Compound  Symmetry  Theory  Result
Al$_{2}$GaSc  P4/mmm, #123  DFT (PBEsol)  e-ph-limited resistivity at 300 K, minimised over current direction 7.55 μΩ-cm; ratio of the largest to the smallest principal resistivity 1.13; phonon-limited electrical resistivity at 77 K from the Ziman formula 0.84 μΩ-cm; temperature coefficient of the phonon-limited resistivity at 300 K 0.39 % per K; electron momentum relaxation time at 300 K (Drude model) 17.1 fs; DFT-PBEsol intraband plasma frequency 5.91 eV
InAgPd4Si  P4/mmm  DFT (PBEsol)  e-ph-limited resistivity at 300 K, minimised over current direction 6.38 μΩ-cm; ratio of the largest to the smallest principal resistivity 1.82; phonon-limited electrical resistivity at 77 K from the Ziman formula 1.57 μΩ-cm; temperature coefficient of the phonon-limited resistivity at 300 K 0.36 % per K; electron momentum relaxation time at 300 K (Drude model) 29.1 fs; DFT-PBEsol intraband plasma frequency 4.29 eV
Ca$_{2}$H$_{12}$Na$_{2}$Rh$_{3}$  Fmmm, #69  DFT (PBEsol)  e-ph-limited resistivity at 300 K, minimised over current direction 3.40 μΩ-cm; ratio of the largest to the smallest principal resistivity 1.10; phonon-limited electrical resistivity at 77 K from the Ziman formula 0.31 μΩ-cm; temperature coefficient of the phonon-limited resistivity at 300 K 0.627 % per K; electron momentum relaxation time at 300 K (Drude model) 71.6 fs; DFT-PBEsol intraband plasma frequency 4.41 eV
L10 PdZn  P4/mmm, #123  DFT (PBEsol)  e-ph-limited resistivity at 300 K, minimised over current direction 2.54 μΩ-cm; ratio of the largest to the smallest principal resistivity 1.87; phonon-limited electrical resistivity at 77 K from the Ziman formula 0.67 μΩ-cm; temperature coefficient of the phonon-limited resistivity at 300 K 0.35 % per K; electron momentum relaxation time at 300 K (Drude model) 24.9 fs; DFT-PBEsol intraband plasma frequency 7.30 eV
Ca$_{4}$Li$_{3}$N$_{4}$Rh  Cmmm, #65  DFT (PBEsol)  e-ph-limited resistivity at 300 K, minimised over current direction 4.10 μΩ-cm; ratio of the largest to the smallest principal resistivity 67.95; phonon-limited electrical resistivity at 77 K from the Ziman formula 1.02 μΩ-cm; temperature coefficient of the phonon-limited resistivity at 300 K 0.462 % per K; electron momentum relaxation time at 300 K (Drude model) 48.6 fs; DFT-PBEsol intraband plasma frequency 2.93 eV
D022 zirconium trialuminide  I4/mmm, #139  DFT (PBEsol)  e-ph-limited resistivity at 300 K, minimised over current direction 11.29 μΩ-cm; ratio of the largest to the smallest principal resistivity 1.06; electrical resistivity of a square nanowire 8 nm wide at 300 K 28.6 μΩ-cm; phonon-limited resistivity–density product at 300 K 47.1 μΩ cm g/cm³
CuHLiPd$_{2}$  P4/mmm, #123  DFT (PBEsol)  e-ph-limited resistivity at 300 K, minimised over current direction 6.13 μΩ-cm; ratio of the largest to the smallest principal resistivity 1.04; phonon-limited electrical resistivity at 77 K from the Ziman formula 0.85 μΩ-cm; temperature coefficient of the phonon-limited resistivity at 300 K 0.43 % per K; electron momentum relaxation time at 300 K (Drude model) 24.5 fs; DFT-PBEsol intraband plasma frequency 5.68 eV
AlRbSn  P4/nmm, #129  DFT (r2SCAN)  e-ph-limited resistivity at 300 K, minimised over current direction 43.30 μΩ-cm; ratio of the largest to the smallest principal resistivity 142.66; electrical resistivity due to phonon scattering at 77 K, calculated with Ziman's formula and the r2SCAN functional 12.80 μΩ-cm; temperature coefficient of resistivity (TCR) due to electron-phonon scattering at 300 K, calculated with r2SCAN 0.351 % per K; τ$_{Drude}$ (300 K, r2SCAN) 10.2 fs; r2SCAN plasma frequency 2.72 eV
Al$_{4}$Sr  I4/mmm, #139  DFT (PBEsol)  e-ph-limited resistivity at 300 K, minimised over current direction 16.31 μΩ-cm; ratio of the largest to the smallest principal resistivity 3.11; electrical resistivity of a square nanowire 8 nm wide at 300 K 34.4 μΩ-cm; phonon-limited resistivity–density product at 300 K 61.5 μΩ cm g/cm³
rock-salt zirconium monoarsenide  -  DFT (PBEsol)  e-ph-limited resistivity at 300 K, minimised over current direction 34.56 μΩ-cm; ratio of the largest to the smallest principal resistivity 1.00; phonon-limited electrical resistivity at 77 K from the Ziman formula 6.61 μΩ-cm; temperature coefficient of the phonon-limited resistivity at 300 K 0.35 % per K; electron momentum relaxation time at 300 K (Drude model) 3.9 fs; DFT-PBEsol intraband plasma frequency 6.06 eV
LiAg2  I4/mmm  DFT (r2SCAN)  e-ph-limited resistivity at 300 K, minimised over current direction 3.67 μΩ-cm; ratio of the largest to the smallest principal resistivity 1.90; electrical resistivity due to phonon scattering at 77 K, calculated with Ziman's formula and the r2SCAN functional 0.74 μΩ-cm; temperature coefficient of resistivity (TCR) due to electron-phonon scattering at 300 K, calculated with r2SCAN 0.369 % per K; τ$_{Drude}$ (300 K, r2SCAN) 18.2 fs; r2SCAN plasma frequency 7.86 eV
Be$_{2}$KSb$_{2}$  I4/mmm, #139  DFT (PBEsol)  e-ph-limited resistivity at 300 K, minimised over current direction 22.03 μΩ-cm; ratio of the largest to the smallest principal resistivity 253.60; phonon-limited electrical resistivity at 77 K from the Ziman formula 6.65 μΩ-cm; temperature coefficient of the phonon-limited resistivity at 300 K 0.36 % per K; electron momentum relaxation time at 300 K (Drude model) 6.9 fs; DFT-PBEsol intraband plasma frequency 4.65 eV
lithium monoboride  P6$_{3}$/mmc, #194  DFT (r2SCAN)  e-ph-limited resistivity at 300 K, minimised over current direction 4.52 μΩ-cm; ratio of the largest to the smallest principal resistivity 10.07; electrical resistivity due to phonon scattering at 77 K, calculated with Ziman's formula and the r2SCAN functional 1.10 μΩ-cm; temperature coefficient of resistivity (TCR) due to electron-phonon scattering at 300 K, calculated with r2SCAN 0.43 % per K; τ$_{Drude}$ (300 K, r2SCAN) 17.8 fs; r2SCAN plasma frequency 4.93 eV
AuH$_{2}$K$_{2}$  I4/mmm, #139  DFT (r2SCAN)  e-ph-limited resistivity at 300 K, minimised over current direction 42.40 μΩ-cm
ScNi2In  Fm-3m  DFT (PBEsol)  e-ph-limited resistivity at 300 K, minimised over current direction 14.06 μΩ-cm; ratio of the largest to the smallest principal resistivity 1.00; electrical resistivity of a square nanowire 8 nm wide at 300 K 20.9 μΩ-cm
Pd5InGe  P4/mmm  DFT (PBEsol)  e-ph-limited resistivity at 300 K, minimised over current direction 6.95 μΩ-cm; ratio of the largest to the smallest principal resistivity 1.19; phonon-limited electrical resistivity at 77 K from the Ziman formula 1.43 μΩ-cm; temperature coefficient of the phonon-limited resistivity at 300 K 0.35 % per K; electron momentum relaxation time at 300 K (Drude model) 23.9 fs; DFT-PBEsol intraband plasma frequency 5.14 eV
Ni$_{2}$Si$_{2}$Th  I4/mmm, #139  DFT (PBEsol)  e-ph-limited resistivity at 300 K, minimised over current direction 11.67 μΩ-cm; ratio of the largest to the smallest principal resistivity 1.94; phonon-limited electrical resistivity at 77 K from the Ziman formula 2.72 μΩ-cm; temperature coefficient of the phonon-limited resistivity at 300 K 0.37 % per K; electron momentum relaxation time at 300 K (Drude model) 13.0 fs; DFT-PBEsol intraband plasma frequency 4.67 eV
HfOs$_{3}$Ti$_{2}$  P4/mmm, #123  DFT (PBEsol)  e-ph-limited resistivity at 300 K, minimised over current direction 4.47 μΩ-cm; ratio of the largest to the smallest principal resistivity 1.04; phonon-limited electrical resistivity at 77 K from the Ziman formula 0.53 μΩ-cm; temperature coefficient of the phonon-limited resistivity at 300 K 0.384 % per K; electron momentum relaxation time at 300 K (Drude model) 54.1 fs; DFT-PBEsol intraband plasma frequency 4.46 eV
rock-salt vanadium(IV) carbide  -  DFT (PBEsol)  e-ph-limited resistivity at 300 K, minimised over current direction 28.05 μΩ-cm; ratio of the largest to the smallest principal resistivity 1.00; electrical resistivity of a square nanowire 8 nm wide at 300 K 33.5 μΩ-cm
Ag$_{2}$Ge$_{2}$Sr  I4/mmm, #139  DFT (r2SCAN)  e-ph-limited resistivity at 300 K, minimised over current direction 9.37 μΩ-cm; ratio of the largest to the smallest principal resistivity 1.77; electrical resistivity due to phonon scattering at 77 K, calculated with Ziman's formula and the r2SCAN functional 2.42 μΩ-cm; temperature coefficient of resistivity (TCR) due to electron-phonon scattering at 300 K, calculated with r2SCAN 0.352 % per K; τ$_{Drude}$ (300 K, r2SCAN) 13.0 fs; r2SCAN plasma frequency 5.35 eV
AcGe$_{2}$Ru$_{2}$  I4/mmm, #139  DFT (PBEsol)  e-ph-limited resistivity at 300 K, minimised over current direction 9.24 μΩ-cm; ratio of the largest to the smallest principal resistivity 2.92; phonon-limited electrical resistivity at 77 K from the Ziman formula 2.83 μΩ-cm; temperature coefficient of the phonon-limited resistivity at 300 K 0.36 % per K; electron momentum relaxation time at 300 K (Drude model) 19.0 fs; DFT-PBEsol intraband plasma frequency 3.96 eV
AlGeNa$_{4}$  P4/nmm, #129  DFT (PBEsol)  e-ph-limited resistivity at 300 K, minimised over current direction 9.86 μΩ-cm; ratio of the largest to the smallest principal resistivity 15.10; phonon-limited electrical resistivity at 77 K from the Ziman formula 2.79 μΩ-cm; temperature coefficient of the phonon-limited resistivity at 300 K 0.35 % per K; electron momentum relaxation time at 300 K (Drude model) 29.3 fs; DFT-PBEsol intraband plasma frequency 3.42 eV
CrB-type GeY  -  DFT (PBEsol)  e-ph-limited resistivity at 300 K, minimised over current direction 12.46 μΩ-cm; ratio of the largest to the smallest principal resistivity 6.54; electrical resistivity of a square nanowire 8 nm wide at 300 K 18.5 μΩ-cm
Hf$_{2}$PdTc  Fm$\bar{3}$m, #225  DFT (PBEsol)  e-ph-limited resistivity at 300 K, minimised over current direction 13.71 μΩ-cm; ratio of the largest to the smallest principal resistivity 1.00; phonon-limited electrical resistivity at 77 K from the Ziman formula 2.35 μΩ-cm; temperature coefficient of the phonon-limited resistivity at 300 K 0.35 % per K; electron momentum relaxation time at 300 K (Drude model) 12.0 fs; DFT-PBEsol intraband plasma frequency 5.46 eV